We ran HSE06 on Si on Hf's site next to Ti on Hf's site in monoclinic HfO2 (P21/c) (charge -1, spin 1/2, about C1 symmetry, nucleus: Ti with 7 O at 2.01 to 2.33 Å and 1 Si at 2.83 Å, part of the defect and with the most spin) (remark: not checked against measurements) and found that its ⁴⁷Ti quadrupolar coupling constant is -49.5 MHz and its EFG asymmetry parameter η is 0.40.